First-principles data

formula, space group, case, theory, remark, formation energy E_f [eV]
V₁₀Si₆C, P3̄1m, "neutral antisite C on the Si sublattice (C_Si), 34-atom supercell, elemental reference states", BEEF-vdW, doubtful: it includes the strain energy of another functional's geometry, 1.92
VMnNi₁₄, P4/mmm, "neutral H at an interstitial site (Hᵢ), 32-atom supercell, elemental reference states", DFT (r2SCAN), doubtful: it includes the strain energy of another functional's geometry, 0.12
Hf₈C₂N₃, C2/m, "neutral missing C atom (VC), 26-atom supercell, elemental reference states", hybrid DFT (HSE06), doubtful: it includes the strain energy of another functional's geometry, 1.72
SnIn₂GeP₄, Fmm2, "neutral missing Ge atom (VGe), 32-atom supercell, elemental reference states", DFT (LDA), doubtful: it includes the strain energy of another functional's geometry, 1.15
Mg2Ir5ZnB2, P4/mbm, "neutral Ir-on-Zn antisite, 40-atom cell, from the pure elements", DFT-PBEsol, doubtful, 1.56
Pb₃SnS₂Se₂, Cmmm, "neutral missing Se atom (VSe), 32-atom supercell, elemental reference states", DFT (r2SCAN), -, 2.27
MgPb₂SnSe₄, P1̄, "neutral missing Pb atom (VPb), 32-atom supercell, elemental reference states", DFT (r2SCAN), -, 1.43
In₅As₃Sb₂, C2/m, "neutral missing Sb atom (VSb), 30-atom supercell, elemental reference states", DFT (r2SCAN), -, -0.02
SnHfNb2S8, P2/m, "neutral S vacancy (next to 1 Nb and 2 Sn), 24-atom cell, from the pure elements", PET-OMat-S (machine-learned potential), doubtful: it includes the strain energy of another functional's geometry, 0.81
Zn₃S₂Te, Imm2, "neutral antisite Te on the S sublattice (TeS), 30-atom supercell, elemental reference states", r2SCAN+D3(BJ), -, 1.18
LaScC, Pmmn, "neutral Sc self-interstitial (Scᵢ), 36-atom supercell, elemental reference states", hybrid DFT (HSE06), doubtful: it includes the strain energy of another functional's geometry, 1.49
Ti₆PtIn, Pm3̄, "neutral antisite In on the Ti sublattice (InTi), 32-atom supercell, elemental reference states", hybrid DFT (HSE06), doubtful: it includes the strain energy of another functional's geometry, 0.51
Mg2Ag3In, Cmmm, "neutral Ag vacancy (next to 6 Ag, 3 In and 5 Mg), 36-atom cell, from the pure elements", DFT (r2SCAN), -, 0.39
Sc₂IrCo, Fm3̄m, "neutral missing Co atom (VCo), 32-atom supercell, elemental reference states", DFT-PBEsol, -, 0.77
SrCaMnO₄, I4mm, "neutral missing Sr atom (VSr), 28-atom supercell, elemental reference states", r2SCAN+rVV10, -, 9.62
Nb₂TiSiC₄, P3m1, "neutral missing Nb atom (VNb) (site 1 of 2), 32-atom supercell, elemental reference states", revTPSS, doubtful: it includes the strain energy of another functional's geometry, 3.83
MgLa2Zn3Al4, P-4m2, "neutral Mg-on-La antisite, 30-atom cell, from the pure elements", optPBE-vdW, doubtful: it includes the strain energy of another functional's geometry, 2.66
Hf2Zr3N5, I4/mmm, "neutral Hf vacancy, 50-atom cell, from the pure elements", DFT (r2SCAN), -, 1.56
Al₄CN₂O, I4̄2m, "neutral missing N atom (VN), 40-atom supercell, elemental reference states", DFT (LDA), doubtful: it includes the strain energy of another functional's geometry, 5.99
Ca₄MgGa₃, P4/mmm, "neutral missing Ga atom (VGa) (site 2 of 3), 32-atom supercell, elemental reference states", DFT (r2SCAN), -, 1.65
Mg₂Ga₃AlO₈, C2/m, "neutral missing O atom (VO) (next to 1 Al, 2 Ga and 1 Mg), 28-atom supercell, elemental reference states", DFT (LDA), doubtful: it includes the strain energy of another functional's geometry, 5.50
SrRuIrGa₂, I4̄m2, "neutral antisite Ga on the Ru sublattice (GaRu), 25-atom supercell, elemental reference states", DFT-PBEsol, -, -0.69
K₂FeGeTe₄, I4̄2m, "neutral missing K atom (VK), 32-atom supercell, elemental reference states", hybrid DFT (HSE06), doubtful: it includes the strain energy of another functional's geometry, 1.60
NbW3, P42/mmc, "neutral W-on-Nb antisite, 32-atom cell, Nb-rich", DFT-PBEsol, -, 0.01
MgZn2SeTe2, P3m1, "neutral Zn-on-Te antisite (next to 3 Mg and 1 Zn), 24-atom cell, from the pure elements", optPBE-vdW, doubtful: it includes the strain energy of another functional's geometry, 3.30
HfZrTi₄N₆, P3m1, "neutral missing N atom (VN) (site 5 of 6), 48-atom supercell, elemental reference states", DFT-PBEsol, -, 2.78
SbSI, C2/m, "neutral He interstitial, 36-atom cell, from the pure elements", r2SCAN+D3(BJ), -, 0.37
CsAuTe₂Se, C2/c, "neutral missing Te atom (VTe), 40-atom supercell, elemental reference states", PET-MAD-S 1.6 (machine-learned potential), -, 0.46
Ag4SnBi, F-43m, "neutral Sn vacancy, 24-atom cell, from the pure elements", r2SCAN+SOC, doubtful: it includes the strain energy of another functional's geometry, 0.16
HgZnSSe, Pm, "neutral S-on-Se antisite (next to 3 Hg and 1 Zn), 32-atom cell, from the pure elements", hybrid DFT (HSE06), -, -0.06
CaMg₅La₂, C2/m, "neutral missing La atom (VLa), 32-atom supercell, elemental reference states", DFT (r2SCAN), -, 1.94
Ag₃SnSe₃, R3̄, "neutral antisite Se on the Sn sublattice (SeSn), 28-atom supercell, elemental reference states", DFT (r2SCAN), -, 2.07